compound; symmetry; system; method; remark; ΔEf [eV]
Ga₃Al₄N₇; C2/m, #12; neutral V_Ga center (site 2 of 2), 42-atom cell, from the pure elements; r2SCAN+rVV10; doubtful: it includes the strain energy of another functional's geometry; 5.33
W2RuCuAl4; Pmm2; neutral Cu-on-W antisite (14-fold site), 32-atom cell, from the pure elements; HSE06; doubtful: it includes the strain energy of another functional's geometry; -0.46
NbRu₃Al₂; P4/mmm, #123; neutral V_Nb center, 24-atom cell, from the pure elements; vdW-DF2; doubtful: it includes the strain energy of another functional's geometry; 2.09
LaPtInGa₂; P4/nmm, #129; neutral V_Pt center, 30-atom cell, from the pure elements; HSE06; doubtful: it includes the strain energy of another functional's geometry; 2.04
ordered MoS₁.₇₅Te₀.₂₅; P3m1, #156; neutral V_S center (site 3 of 7), 36-atom cell, from the pure elements; LDA; doubtful: it includes the strain energy of another functional's geometry; 3.73
La₃ScSn₁₂; P4/mmm, #123; neutral V_La center (site 1 of 2), 32-atom cell, from the pure elements; AM05; doubtful: it includes the strain energy of another functional's geometry; 3.05
Ti₄AgAl₅; P4/mmm, #123; neutral V_Al center (site 1 of 3), 40-atom cell, from the pure elements; r2SCAN; -; 2.96
ordered CaTe₀.₇₅Se₀.₂₅; Pm3̄m, #221; neutral Te_Se center, 32-atom cell, from the pure elements; PET-MAD-S 1.6+D3(BJ) (machine-learned potential); -; 0.48
Ti5Mo3N4; Pmm2; neutral N vacancy (next to 5 Mo and 1 Ti), 24-atom cell, from the pure elements; r2SCAN+SOC; doubtful: it includes the strain energy of another functional's geometry; 1.80
ZrNi₄Ag; F4̄3m, #216; neutral Ag_Ni center, 24-atom cell, from the pure elements; MS0; doubtful: it includes the strain energy of another functional's geometry; 1.06
Ti2W2C3; R3m; neutral W-on-Ti antisite (6-fold site), 28-atom cell, from the pure elements; r2SCAN; -; 1.66
In3Al3N2As4; P3m1; neutral In vacancy (next to 3 N), 36-atom cell, from the pure elements; PBEsol; -; 3.82